First-principles data

In-Ga-O in the amorphous phase (In:Ga at. ratio 3:1), Ga atom (neighbours O at 1.86, 1.92, 1.94, 1.98 and 2.04 Å; nearest metal In at 3.07 Å; 2.44 Å from the defect) at interstitial H (charge +1; as a hydroxyl; nearest metals Ga at 2.4 Å, In at 2.5 Å, Ga at 2.5 Å, In at 2.5 Å and In at 2.6 Å) by LAK ΔSCF on r2SCAN geometries (remark: not checked against measurements; a learned potential made the glass; the structure isn't a minimum in HSE06; without the cell's charged background, about 0.2 eV higher per unit of positive charge) → core-level Ga 2p binding-energy shift (relative to its element's mean in the defect-free film) 0.46 eV
amorphous In-Ga-Zn oxide (In:Ga:Zn = 1:1:2), Ga atom (with a share of the trapped electrons; neighbours O at 1.86, 1.92 and 1.95 Å; nearest metal Zn at 2.41 Å; 3.28 Å from the defect) at interstitial H (charge -1; as a hydroxyl; nearest metals Zn at 2.3 Å, Zn at 2.3 Å, Ga at 2.5 Å, Ga at 2.8 Å and In at 3.0 Å) by r2SCAN ΔSCF (remark: not checked against measurements; a learned potential made the glass; metals trap two of the electrons, and in HSE06 such forms are almost never as stable as charge +1; without the cell's charged background, about 0.2 eV higher per unit of positive charge) → core-level Ga 2p binding-energy shift (relative to its element's mean in the defect-free film) -0.51 eV
simulation model 2 of a non-crystalline SiO2 layer over non-crystalline InGaZnO4, Ga atom (bonded to 3 O at 1.80 to 1.83 Å and 1 F at 1.86 Å; bonded to the added F; 3.6 Å into the amorphous InGaZnO4 from the interface) at an O vacancy with added 2 F (charge 0; 2.9 Å into the amorphous InGaZnO4 from the interface) in a stack by HSE06 ΔSCF (remark: atoms' shifts narrowly missed their lab check; one small model of the interface; includes a wider rearrangement of the stack) → core-level Ga 2p binding-energy shift (relative to the mean line inside the amorphous InGaZnO4 without the defect) 0.31 eV
amorphous In-Ga oxide (In:Ga = 1:2), Ga atom (neighbours O at 1.81, 1.84, 1.93 and 2.15 Å; H at 1.72 Å; nearest metal Ga at 2.80 Å; 1.72 Å from the defect) at an O vacancy holding two H (charge +2; as one H on metal and a hydroxyl; the missing O was bonded to 4 Ga; nearest metals Ga at 1.8 Å, Ga at 2.0 Å, Ga at 2.2 Å, Ga at 2.2 Å and Ga at 3.3 Å) by LAK ΔSCF on r2SCAN geometries (remark: not checked against measurements; a learned potential made the glass; without the cell's charged background, about 0.2 eV higher per unit of positive charge) → core-level Ga 2p binding-energy shift (relative to its element's mean in the defect-free film) -0.01 eV
pseudomorphic Al0.25Ga0.75N on GaN(0001), Ga atom (bonded to 1 H at 1.84 Å and 4 N at 1.98 to 2.04 Å; bonded to the added H; 4.2 Å into the Al0.25Ga0.75N from the interface at the Ga face (0001) of GaN) (the higher in binding energy of 2 such) at interstitial H (charge -1; 4.8 Å into the Al0.25Ga0.75N from the interface at the Ga face (0001) of GaN) in a stack by PBEsol ΔSCF on HSE06 geometries (remark: atoms' shifts narrowly missed their lab check; one small model of the interface; the alloy is an ordered stand-in) → core-level Ga 2p binding-energy shift (relative to the same atom without the defect) -0.67 eV, initial-state part of the Ga 2p shift (relative to the same atom without the defect) -0.68 eV, final-state (screening) part of the Ga 2p shift (relative to the same atom without the defect) 0.01 eV
amorphous InGaZnO4 of low density (5.24 g/cm³), Ga atom (neighbours O at 1.84, 1.85 and 1.94 Å; H at 1.58 Å; nearest metal Ga at 3.02 Å; 1.58 Å from the defect) at an O vacancy holding one H (charge -1; as H on metal; the missing O was bonded to 2 Ga and 1 Zn; nearest metals Ga at 1.8 Å, Zn at 2.0 Å, Ga at 2.8 Å, Zn at 3.1 Å and Zn at 3.6 Å) by LAK ΔSCF on r2SCAN geometries (remark: not checked against measurements; a learned potential made the glass; it may ionize in a larger cell; metals trap two of the electrons, and in HSE06 such forms are almost never as stable as charge +1; without the cell's charged background, about 0.2 eV higher per unit of positive charge) → core-level Ga 2p binding-energy shift (relative to its element's mean in the defect-free film) 0.24 eV
wurtzite GaN (P63mc), interstitial N, charge +3, atom: Ga with 3 N at 1.87 to 1.88 Å, 2.5 Å from the defect by PBEsol ΔSCF on r2SCAN geometries (remark: such values missed their lab check, which had only other elements) → core-level Ga 2p binding-energy shift (relative to the perfect crystal) 1.95 eV
amorphous Ga-Zn oxide (Ga:Zn = 1:1), Ga atom (neighbours O at 1.80, 1.83, 1.85 and 1.86 Å; nearest metal Zn at 2.89 Å), defect-free, quenched sample 1 by LAK ΔSCF on r2SCAN geometries (remark: not checked against measurements; a learned potential made the glass) → core-level Ga 2p binding-energy shift (relative to its element's mean in the defect-free film) -0.40 eV
c-silicon, substitutional gallium paired with substitutional carbon, charge -1, atom: Ga with 1 C at 2.15 Å and 3 Si at 2.44 Å, part of the defect by r2SCAN ΔSCF (remark: such values missed their lab check, which had only other elements; one k-point can split like atoms by about 0.3 eV) → core-level Ga 2p binding-energy shift (relative to Ga on Si's site at charge -1) 0.39 eV, initial-state part of the Ga 2p shift (relative to Ga on Si's site at charge -1) 0.23 eV, final-state (screening) part of the Ga 2p shift (relative to Ga on Si's site at charge -1) 0.16 eV
zinc blende gallium(III) arsenide, molybdenum interstitial, charge 0, atom: Ga with 4 As at 2.41 to 2.50 Å and 1 Mo at 2.56 Å, 2.6 Å from the defect by r2SCAN ΔSCF (remark: such values missed their lab check, which had only other elements; one k-point can split like atoms by about 0.3 eV) → core-level Ga 2p binding-energy shift (relative to the perfect crystal) -0.18 eV, initial-state part of the Ga 2p shift (relative to the perfect crystal) -0.09 eV, final-state (screening) part of the Ga 2p shift (relative to the perfect crystal) -0.09 eV
amorphous In-Ga-Zn-O (In:Ga:Zn = 1:4:1), Ga atom (neighbours O at 1.93, 1.95, 1.98 and 2.02 Å; H at 1.56 Å; nearest metal Ga at 3.01 Å; 1.56 Å from the defect) at interstitial H (charge -1; as H on metal; nearest metals Ga at 1.6 Å, Zn at 2.5 Å, Ga at 2.7 Å, In at 2.9 Å and In at 3.3 Å) by HSE06 ΔSCF on r2SCAN geometries (remark: not checked against measurements; a learned potential made the glass; usually not the lowest form at this charge; without the cell's charged background, about 0.2 eV higher per unit of positive charge) → core-level Ga 2p binding-energy shift (relative to its element's mean in the defect-free film) -0.37 eV
amorphous In-Ga-Zn-O (In:Ga:Zn = 1:2:1), Ga atom (with a share of the trapped electrons; neighbours O at 1.90, 1.96 and 2.08 Å; nearest metal Zn at 2.38 Å; 4.02 Å from the defect) at an O vacancy holding one H (charge -1; as H on metal; the missing O was bonded to 1 In, 2 Ga and 1 Zn; nearest metals Zn at 1.8 Å, In at 2.2 Å, Ga at 2.4 Å, Ga at 3.1 Å and Zn at 3.4 Å) by r2SCAN ΔSCF (remark: not checked against measurements; a learned potential made the glass; it may ionize in a larger cell; metals trap two of the electrons, and in HSE06 such forms are almost never as stable as charge +1; without the cell's charged background, about 0.2 eV higher per unit of positive charge) → core-level Ga 2p binding-energy shift (relative to its element's mean in the defect-free film) -0.58 eV